Computed values

crystal; symmetry; case; theory; result
Co3Cu2; Immm, no. 71; -; MACE-MPA-0 (machine-learned potential); cell volume per atom 11.3 Å3/atom
Sr2HfTiO6; P4/mmm; -1.5% biaxial strain in the (001) plane; PBEsol; "lattice parameter a 5.559 angstrom; unit-cell edge length c 4.054 angstrom; mass per unit volume 6.595 g/cm^3; average nearest-neighbor distance ⟨d_NN⟩ 2.117 angstrom; shortest Sr–neighbor distance in the first coordination shell 2.779 angstrom; first-shell Sr bond distance (max.) 2.824 angstrom"
CdFeTe2; P-4m2, no. 115; +3% biaxial strain in the (001) plane; PBE; (001) out-of-plane strain -4.075 %
Pb2HfNbO6; P4/mmm, no. 123; -; r2SCAN; density of states within about 0.2 eV of the Fermi energy 0.339 states/eV per atom